DFT results

Q: What does RPBE + transition-state theory with r²SCAN vibrations give for Al5W (space group P6322) (0.2 at.% excess W) (remark: the same calculation in r2SCAN missed its lab check on diffusion in compounds; a lower path may exist)?
A: The Ea(W, ⊥ c, 300 °C) for net transport, non-tracer is 2.55 eV, the log10 D of W (D in cm²/s, net transport, not tracer) at 100 °C, perpendicular to the c axis is -38.1, the log10 D of W (D in cm²/s, net transport, not tracer) at 300 °C, perpendicular to the c axis is -26.0 and the log10 D of W (D in cm²/s, net transport, not tracer) at 400 °C, perpendicular to the c axis is -22.7.

Q: What does r²SCAN + transition-state theory with r²SCAN vibrations give for pentatungsten trisilicide (space group I4/mcm, tetragonal) (off-stoichiometric, +0.2 at.% Si) (remark: this method missed its lab check on diffusion in compounds; leaves out a mechanism that could be faster; a lower path may exist)?
A: The activation energy for net-transport (non-tracer) diffusion of W along the c axis at 300 °C is 3.00 eV, the log₁₀ of the c-axis W diffusivity for net mass transport (not the tracer diffusivity) in cm²/s at 100 °C is -43.1, the log₁₀ of the c-axis W diffusivity for net mass transport (not the tracer diffusivity) in cm²/s at 300 °C is -29.0, the log₁₀ of the c-axis W diffusivity for net mass transport (not the tracer diffusivity) in cm²/s at 400 °C is -25.1, the frequency factor D0 for net transport of tungsten along c, as distinct from tracer diffusion is 0.003 cm²/s and the activation volume ΔV* of the net-transport diffusion coefficient of W along c (not the tracer coefficient) is 0.01 atomic volumes.